formula  symmetry  system  theory  net magnetization [μB per atom]  experimental value
Mn1 Ni6 Pt1  #123  -  r2SCAN meta-GGA  0.30  -
B6 Ni2 Pd1 Rh11  #8  -  DFT (PBE)  0.00  -
I1 K1 Mg1 Ni1 O6  #149  +3.6% biaxial strain in the (0001) plane  LDA+U  0.20  -
Co1 Mn2 Ni1  #47  at 8 GPa  r2SCAN meta-GGA  0.32  -
C1 Co2 O1  #187  on the lattice of Cr2CO  PBEsol+U  0.89  -
Ag1 Au1 Co2  #187  +0.75% uniaxial strain along [1-100]  r2SCAN meta-GGA  0.95  -
Co6 Mo1 Nb1  #187  -3.6% uniaxial strain along [11-20]  r2SCAN+rVV10  0.37  -
Cr2 La8 Ni2 O17  #5  -  PBE+U  0.34  -
Co2 Pd1 Pt1  #11  -  r2SCAN meta-GGA  1.14  -
Al1 Sb2 Ti1  #115  -  TPSS  0.25  -
O3 Ru1 Sr1  #221  on the lattice of SrNbO3  DFT (PBE)  0.46  unstrained O3 Ru1 Sr1 (orthorhombic): saturation moment per atom 0.28 μB (low temperature)
C2 Cr1 Mo1  #166  -  DFT (PBE)  0.42  -
Co1 Ni1 Pt1  #156  -  r2SCAN meta-GGA  0.98  -
Mn1 Ni1 P1  #189  -  DFT (PBE)  0.78  -
InVSe4  P21/c  -1% uniaxial strain along [010]  DFT (PBEsol)  0.24  -
Cu1 Ni1 O4 V1  #63  -  PBE+U  0.00  -